amorphous Ga-Zn oxide (Ga:Zn = 1:1), metal atom (of those within 4 Å) whose 1s level changes most at an O vacancy (charge +2) by r2SCAN ΔSCF (remark: not checked against measurements; a learned potential made the glass; some sites include a lasting rearrangement of the glass) -> 1σ spread of the Ga 2p core-level binding-energy shift over 9 sites where that atom is Ga 0.25 eV
Ga₂O₃ (amorphous), nearest metal to an H on metal at interstitial H (charge -1) by HSE06 ΔSCF on r2SCAN geometries (remark: not checked against measurements; a learned potential made the glass; some sites aren't minima in HSE06; some sites include a lasting rearrangement of the glass; most sites probably have a lower form) -> 1σ spread of the Ga 2p core-level binding-energy shift over 33 sites where that atom is Ga 0.25 eV
amorphous ternary oxide containing indium and gallium in a mole ratio of 1 to 2, metal atom (of those within 4 Å) whose 1s level changes most at an O vacancy (charge +2) by HSE06 ΔSCF on r2SCAN geometries (remark: not checked against measurements; a learned potential made the glass; some sites include a lasting rearrangement of the glass) -> 1σ spread of the Ga 2p core-level binding-energy shift over 21 sites where that atom is Ga 0.41 eV, 1σ spread of the In 3d core-level binding-energy shift over 16 sites where that atom is In 0.31 eV
amorphous ternary oxide containing indium and gallium in a mole ratio of 1 to 1, metal atom (of those within 4 Å) whose 1s level changes most at an O vacancy (charge +2) by HSE06 ΔSCF on r2SCAN geometries (remark: not checked against measurements; a learned potential made the glass; some sites include a lasting rearrangement of the glass) -> 1σ spread of the Ga 2p core-level binding-energy shift over 11 sites where that atom is Ga 0.50 eV
amorphous ternary oxide containing gallium and zinc in a mole ratio of 1 to 2, nearest metal to an H on metal at an O vacancy holding one H (charge -1; with two electrons trapped on metals) by LAK ΔSCF on r2SCAN geometries (remark: not checked against measurements; a learned potential made the glass; some sites may ionize in a larger cell; some sites include a lasting rearrangement of the glass; most sites are probably less stable than at charge +1) -> 1σ spread of the Ga 2p core-level binding-energy shift over 10 sites where that atom is Ga 0.38 eV, 1σ spread of the Zn 2p core-level binding-energy shift over 13 sites where that atom is Zn 0.19 eV